{"compound": "V2Mn3Al", "space_group": "Cmmm", "system": "+1.6% uniaxial strain along [100], other dimensions held", "method": "r2SCAN", "remark": "doubtful", "lowest optical phonon at the zone centre (negative if imaginary) [cm⁻¹]": 122.8}
{"compound": "Zr5VC6", "space_group": "P-3m1", "method": "PET-OMat-S (machine-learned potential)", "lowest optical phonon at the zone centre (negative if imaginary) [cm⁻¹]": 95.35}
{"compound": "tetragonal zirconia", "system": "+4.5% shear, axes [100] and [001]", "experiment": "ZrO2 (tetragonal, P42/nmc): refractive index 2.05 (film, visible region, approximate); unstrained ZrO2 (tetragonal, P42/nmc): electronic permittivity 4.9 (average over directions)", "method": "PBEsol", "lowest optical phonon at the zone centre (negative if imaginary) [cm⁻¹]": 121.5, "mean electronic relative permittivity": 5.569, "long-wavelength refractive index (mean over directions)": 2.360}
{"compound": "Be4CdS2Se3", "space_group": "Imm2, orthorhombic", "system": "-1.5% axial strain in the [010] direction", "method": "r2SCAN", "lowest optical phonon at the zone centre (negative if imaginary) [cm⁻¹]": 49.17, "mean electronic relative permittivity": 5.643, "long-wavelength refractive index (mean over directions)": 2.376}
{"compound": "H2Mg2O3", "space_group": "P-3m1, trigonal", "system": "-3% axial strain in the [11-20] direction", "method": "HSE06+D3", "lowest optical phonon at the zone centre (negative if imaginary) [cm⁻¹]": 149.7}
{"compound": "CGe2SiSn4", "space_group": "Amm2, orthorhombic", "system": "+0.8% axial strain in the [100] direction", "method": "r2SCAN", "lowest optical phonon at the zone centre (negative if imaginary) [cm⁻¹]": 47.80}
{"compound": "zinc selenide", "space_group": "P3m1, trigonal", "system": "+3% (0001) biaxial strain", "experiment": "unstrained ZnSe (F-43m): electronic permittivity 5.7, refractive index 2.4 (mean value)", "method": "r2SCAN", "lowest optical phonon at the zone centre (negative if imaginary) [cm⁻¹]": 26.60, "mean electronic relative permittivity": 6.422, "long-wavelength refractive index (mean over directions)": 2.534}
{"compound": "NiAs-type aluminum arsenide", "space_group": "P6_3/mmc, hexagonal", "system": "+1.2% (0001) biaxial strain", "method": "PBEsol", "lowest optical phonon at the zone centre (negative if imaginary) [cm⁻¹]": 159.7}
{"compound": "TiMnCoGe", "space_group": "F-43m", "method": "HSE06", "lowest optical phonon at the zone centre (negative if imaginary) [cm⁻¹]": 242.4}
{"compound": "Ti2PtS3Se3", "space_group": "P3m1", "method": "rVV10", "lowest optical phonon at the zone centre (negative if imaginary) [cm⁻¹]": 24.04}
{"compound": "Lu2PdAg", "space_group": "P4/mmm", "method": "HSE06", "lowest optical phonon at the zone centre (negative if imaginary) [cm⁻¹]": 66.18}
{"compound": "FK3O4", "space_group": "I4/mmm, tetragonal", "method": "r2SCAN", "lowest optical phonon at the zone centre (negative if imaginary) [cm⁻¹]": 44.35}
{"compound": "CaIrRuGe2", "space_group": "I-4m2", "method": "PET-OMAD-S (machine-learned potential)", "lowest optical phonon at the zone centre (negative if imaginary) [cm⁻¹]": 118.9}
{"compound": "F3FrK2", "space_group": "P-3m1, trigonal", "system": "+1.2% axial strain in the [0001] direction", "method": "SG4", "lowest optical phonon at the zone centre (negative if imaginary) [cm⁻¹]": 47.18, "mean electronic relative permittivity": 2.245, "long-wavelength refractive index (mean over directions)": 1.498, "birefringence (extraordinary less ordinary index)": -0.035}
{"compound": "GeBiTe2Se", "space_group": "C2", "system": "+1% biaxial strain in the (001) plane", "method": "LDA", "lowest optical phonon at the zone centre (negative if imaginary) [cm⁻¹]": 22.30}
{"compound": "AlSSi", "space_group": "R-3m, rhombohedral", "system": "at 4 gigapascals", "method": "r2SCAN+D3(BJ)", "lowest optical phonon at the zone centre (negative if imaginary) [cm⁻¹]": 85.68, "mean lattice thermal conductivity at 300 K [W/(m K)]": 28.57, "lattice thermal conductivity across the c axis at 300 K [W/(m K)]": 37.62, "lattice thermal conductivity along the c axis at 300 K [W/(m K)]": 10.49, "mean lattice thermal conductivity at 300 K with a single isotope of each element [W/(m K)]": 29.16}